DFT results

[r²SCAN+D3(BJ)] ordered La2P0.5Sb0.5Bi [P2/m, No. 10]: V/N = 33.6 Å³ per atom
[PET-MAD-S 1.6 (machine-learned potential)] LiK2OCl [P4/mmm, No. 123]: V/N = 21.1 Å³ per atom
[DFT (r2SCAN)] Ti-Ru-Pt-Al compound TiRuPtAl [P4mm, No. 99]: V/N = 14.5 Å³ per atom
[r²SCAN+rVV10] ordered TaVW0.5Mo0.5 [P4mm, No. 99]: V/N = 15.5 Å³ per atom
[DFT (PBEsol)] Cd5MgS4Te2 [P1, No. 1]: V/N = 27.2 Å³ per atom
[hybrid DFT (HSE06)] MgSc2O4 [Imma]: V/N = 11.7 Å³ per atom
[r²SCAN+rVV10] Cd2InTlF4Cl2 [I4mm, No. 107]: V/N = 20.8 Å³ per atom
[HISS] Mo-Rh-Cu compound MoRhCu4 [F-43m, No. 216]: V/N = 12.3 Å³ per atom
[DFT (PBEsol)] Ba-Zn-Sn compound BaZn2Sn [R-3m, No. 166]: V/N = 26.0 Å³ per atom
[DFT (LDA)] Ga2CaSe2Te2 [C2, No. 5]: V/N = 27.1 Å³ per atom
[DFT (r2SCAN)] calcium aluminum oxide (Ca3AlO) [Pm-3m, No. 221], under uniaxial strain of +0.5% in the [110] direction (remark: doubtful: the k-mesh, or the interpolation on it, may be too coarse): V/N = 22.5 Å³ per atom
[DFT (PBEsol)] Rb2MgZn2Se4 [C2/m]: V/N = 25.7 Å³ per atom
[hybrid DFT (HSE06)] Ba-Sr-Ni-Ga compound BaSrNiGa [R3m, No. 160], at 2 gigapascals: V/N = 31.7 Å³ per atom
[PET-OMat-S (machine-learned potential)] sodium calcium arsenide (NaCaAs) [F-43m, No. 216]: V/N = 28.1 Å³ per atom
[MACE-MPA-0 (machine-learned potential)] zirconium tin hydride (Zr3SnH) [Pm-3m, No. 221]: V/N = 17.9 Å³ per atom
[DFT (r2SCAN)] NbCs2OF5 [I4mm, No. 107]: V/N = 21.6 Å³ per atom